Zr₆N₅ (C2/m) by DFT (r2SCAN) -> free-carrier plasma frequency 3.8 eV, rms Fermi velocity √⟨v_F²⟩ 0.45 ×10⁶ m/s, spin-summed Fermi-level DOS 0.36 per eV per atom, electron-phonon coupling strength 0.58, electron–phonon transport coupling constant λtr 0.61, phonon energy at which the cumulative transport electron-phonon coupling reaches half its total 27 meV
AuMg₂Ca (Cmcm) by DFT (r2SCAN) -> free-carrier plasma frequency 4.7 eV, rms Fermi velocity √⟨v_F²⟩ 0.66 ×10⁶ m/s, logarithmic average phonon frequency ω_log 14 meV, Allen–Dynes root-mean-square phonon frequency ω2 19 meV, λ⟨ω²⟩ 88 meV², phonon energy at 50% of the integrated e-ph coupling strength λ 17 meV
A15 OsMo₃ (Pm3̄n) by DFT (r2SCAN) -> free-carrier plasma frequency 5.2 eV, rms Fermi velocity √⟨v_F²⟩ 0.42 ×10⁶ m/s, logarithmic average phonon frequency ω_log 14 meV, Allen–Dynes root-mean-square phonon frequency ω2 16 meV, λ⟨ω²⟩ 400 meV², phonon energy at 50% of the integrated e-ph coupling strength λ 13 meV
Fe2NiSi (F-43m) by DFT (PBEsol) -> Drude plasma energy ħω_p in the majority-spin channel 5.1 eV, majority-spin density of states at the Fermi level 0.24 per eV per atom, e–ph coupling parameter λ_maj of majority-spin electrons 0.26, majority-spin transport electron-phonon coupling constant 0.28, minority-spin plasma energy 2.5 eV, N(EF) for minority spin 0.89 per eV per atom
tetragonal Mo₅Si₃ by DFT (r2SCAN) -> ħω_p,a 3.5 eV, ħω_p,c 3.2 eV
IrCa₆Sr₂ (Fm3̄m) by PBEsol + spin-orbit coupling -> free-carrier plasma frequency 2.3 eV, rms Fermi velocity √⟨v_F²⟩ 0.30 ×10⁶ m/s, logarithmic average phonon frequency ω_log 9.6 meV, Allen–Dynes root-mean-square phonon frequency ω2 13 meV, λ⟨ω²⟩ 28 meV², phonon energy at 50% of the integrated e-ph coupling strength λ 8.5 meV
LaRh2Si2 (I4/mmm) by DFT (r2SCAN) -> ħω_p,a 3.4 eV, ħω_p,c 5.2 eV
Rh₂Ge (Pnma) by DFT (r2SCAN) -> ħω_p,a 2.8 eV, plasma energy ħω_p in the b direction 2.8 eV, ħω_p,c 3.3 eV
V₆YGe₆ (P6/mmm) by DFT (r2SCAN) -> free-carrier plasma frequency 2.4 eV, rms Fermi velocity √⟨v_F²⟩ 0.35 ×10⁶ m/s, spin-summed Fermi-level DOS 0.28 per eV per atom, electron-phonon coupling strength 0.18, electron–phonon transport coupling constant λtr 0.20, phonon energy at which the cumulative transport electron-phonon coupling reaches half its total 23 meV
1T-NiTe₂ (P3̄m1) by PBEsol + spin-orbit coupling -> ħω_p,a 5.1 eV, ħω_p,c 4.9 eV
Ga₁₂PdLu₄ (Im3̄m) by DFT (r2SCAN) -> free-carrier plasma frequency 3.5 eV, rms Fermi velocity √⟨v_F²⟩ 0.68 ×10⁶ m/s, logarithmic average phonon frequency ω_log 13 meV, Allen–Dynes root-mean-square phonon frequency ω2 16 meV, λ⟨ω²⟩ 68 meV², phonon energy at 50% of the integrated e-ph coupling strength λ 14 meV
Fe₆NbGe₆ (P6/mmm) by DFT (PBEsol) -> plasma frequency per spin channel 1.6 eV, single-spin density of states at the Fermi energy 0.57 per eV per atom, λe-ph (spin-up and spin-down carriers, each) 1.07, electron–phonon transport coupling constant λtr for carriers of either spin 1.02
TiP-type ZrAs by DFT (r2SCAN) -> free-carrier plasma frequency 2.9 eV, rms Fermi velocity √⟨v_F²⟩ 0.44 ×10⁶ m/s, spin-summed Fermi-level DOS 0.36 per eV per atom, electron-phonon coupling strength 0.25, electron–phonon transport coupling constant λtr 0.30, phonon energy at which the cumulative transport electron-phonon coupling reaches half its total 18 meV
MoW₃ (P4/mmm) by DFT (r2SCAN) -> free-carrier plasma frequency 7.5 eV, rms Fermi velocity √⟨v_F²⟩ 0.90 ×10⁶ m/s, logarithmic average phonon frequency ω_log 20 meV, Allen–Dynes root-mean-square phonon frequency ω2 22 meV, λ⟨ω²⟩ 140 meV², phonon energy at 50% of the integrated e-ph coupling strength λ 21 meV
Cu₄ScSi₂ (P4₂/mnm) by DFT (r2SCAN) -> free-carrier plasma frequency 3.9 eV, rms Fermi velocity √⟨v_F²⟩ 0.46 ×10⁶ m/s, spin-summed Fermi-level DOS 0.37 per eV per atom, electron-phonon coupling strength 0.34, electron–phonon transport coupling constant λtr 0.34, phonon energy at which the cumulative transport electron-phonon coupling reaches half its total 20 meV
Sn₂Ca₆ON (Fm3̄m) by DFT (r2SCAN) -> free-carrier plasma frequency 2.9 eV, rms Fermi velocity √⟨v_F²⟩ 0.40 ×10⁶ m/s, spin-summed Fermi-level DOS 0.47 per eV per atom, electron-phonon coupling strength 0.22, electron–phonon transport coupling constant λtr 0.27, phonon energy at which the cumulative transport electron-phonon coupling reaches half its total 16 meV